| Compound | System | Theory | Remark | Result |
|---|---|---|---|---|
| α-cristobalite SiO2(101) surface with 4.9 single silanol groups per nm² | band of the bend of OH bonded to Si (mixed with the Si-O stretch of OH bonded to Si; 2 modes per cell) at the reacting site before the step O-SiMe3* + ZnEt2 → O-ZnEt* + SiMe3Et (earlier: SiMe3(NMe2) binds at O-H and loses NMe2 as HNMe2), 1.6 nm² surface cell | GGA-PBEsol | not checked against measurements | infrared intensity (per cell, field normal to the surface) 200 km/mol |
| β-Si3N4(0001) with 6.0 NH2 and 6.0 NH per nm² | band of the Si-N stretch of NH2 bonded to Si (2 modes per cell) at the reacting site after the step N-H* + HfCp(NMe2)3 → N-Hf(C5H5)(NMe2)2* + HNMe2, 1.5 nm² cell | GGA-PBEsol | not checked against measurements; the product may have lower forms; rough, from few k-points | infrared intensity (per cell, summed over both in-plane directions) 230 km/mol |
| clean, 2×1-reconstructed (001) face of silicon | band of the antisymmetric stretch of H bonded to Ge and Si (one mode per cell) at the reacting site after the step Ge2H6(g) → Ge2H5* + H* (at the two atoms of one dimer (bare Si and bare Ge)), 2.4 nm² surface cell | r2SCAN+rVV10 | not checked against measurements; the product may have lower forms | infrared intensity (per cell, field normal to the surface) 140 km/mol |